Simulation summary

We ran r2SCAN+rVV10 on the band of the Si-H stretch of SiH3 bonded to C (2 modes per cell) at the reacting site after the step Si2H6(g) → SiH3* + SiH3* (at the two atoms of one dimer (bare Si and bare C)) on (001) face of silicon (2×1 structure, rest of the surface covered with H) (2.4 nm² cell) (remark: the product may have lower forms) and found that its mean bond distance of the stretching bonds is 1.487 angstrom and its Cartesian interatomic force constant along the bond is 16.1 eV/Å². When the La-La pair (La_Zr–La_Zr) in monoclinic ZrO2 (space group P21/c, monoclinic) (charge -1, spin 1/2, about C1 symmetry, nucleus: Zr with 7 O at 2.07 to 2.20 Å, 2.18 Å from the atom with the most spin) is calculated with HSE (remark: this charge is never the stable one; the sign means little, as η is near 1), the e²qQ/h (⁹¹Zr) is -28.8 MHz and the electric field gradient asymmetry parameter is 0.92.